First-principles data

The reaction O-H* + Al(OiPr)3 → O-Al(OiPr)2* + iPrOH (first ligand exchange) on α-cristobalite SiO2(101) with 4.9 single silanols per nm² (1.63 nm² cell) was studied in transition-state theory on HSE06-D3(BJ)//r²SCAN+rVV10 (remark: r2SCAN+rVV10 missed its lab check on barriers; the products lie above the transition state), where its log10 k for the surface reaction of the adsorbed reactant (k in s⁻¹, 100 °C) equals 11.2, its log10 k for the surface reaction of the adsorbed reactant (k in s⁻¹, 200 °C) equals 11.4, its log10 k for the surface reaction of the adsorbed reactant (k in s⁻¹, 300 °C) equals 11.6 and its log10 k for the surface reaction of the adsorbed reactant (k in s⁻¹, 400 °C) equals 11.7.